Formula & Symmetry & Functional & Computed E$_{g}$ (direct) [eV] \\
\hline
CaOTeZn & P6$_{3}$mc & GW (G₀W₀@r²SCAN) & 2.880 \\